r2SCAN+rVV10 gives Cd₃MgS₄ (P4̄3m) a hydrostatic piezoelectric charge coefficient of 0.0 pC/N, a highest piezoelectric charge constant in shear of 13.1 pC/N and a max. thickness-shear k² of 5.82 %.
r2SCAN gives Lu₆Ba₄O₁₃ (Iba2) a hydrostatic piezoelectric charge coefficient of 3.5 pC/N, a minimum principal piezoelectric strain coefficient for a field along the polar axis of -0.1 pC/N, a highest piezoelectric charge constant in shear of 3.3 pC/N, a max. thickness-shear k² of 0.3 % and a figure of merit for sensing in a substrate-clamped film of 2.9 GV/m.
r2SCAN+rVV10 gives chalcopyrite MgSiAs₂ a hydrostatic piezoelectric charge coefficient of 0.0 pC/N, a highest piezoelectric charge constant in shear of 5.8 pC/N and a max. thickness-shear k² of 0.7 %.
r2SCAN predicts that Al₂Cu₂Te₃S (C2) has a hydrostatic piezoelectric charge coefficient of 0.9 pC/N, a minimum principal piezoelectric strain coefficient for a field along the polar axis of -0.9 pC/N, a highest piezoelectric charge constant in shear of 1.9 pC/N, a max. thickness-shear k² of 0.2 % and a figure of merit for sensing in a substrate-clamped film of 0.6 GV/m.